Calculations on the (11-20) surface of AgCuI2 [P3m1] (8.6 Å film) with GGA-PBEsol yield an electron affinity of 3.47 eV.
With HSE06@PBE, we obtain for GaAlS3 [No. 8] a theoretical band gap of 2.22 eV.